Computed values

| Crystal | Symmetry | System | Method | Remark | Isotropic ¹⁷O hyperfine coupling a [MHz] | Axial ¹⁷O hyperfine coupling b (A∥ = a + 2b) [MHz] |
|---|---|---|---|---|---|---|
| monoclinic HfO2 | P21/c | Ti on Hf's site next to Zr on Hf's site, charge -2, spin 1, about C1 symmetry, nucleus: O with 1 Zr at 1.96 Å, 1 Hf at 2.05 Å and 1 Ti at 2.14 Å, 2.14 Å from the atom with the most spin | r²SCAN on HSE06 geometries | in a test radical the isotropic part was over 25% off the all-electron value | 1.32 | 0.23 |